Calculated properties

formula; case; method; remark; core-level C 1s binding-energy shift (relative to C bonded to 2 H, N and C in gaseous HNEt2) [eV]
a-SiO2 (4.1 OH/nm²); "C atom (in a molecule with no bond to the surface; bonded to 2 H, N and C; one of 2 alike) of intact adsorbed HNEt2, areal coverage of 0.69 per square nanometer"; HSE06 ΔSCF on r2SCAN+rVV10 geometries; "not checked against measurements; one small patch, and a learned potential made the glass; the surface is metastable, as it has a lower form; at best metastable, as a reacted form is lower"; -0.11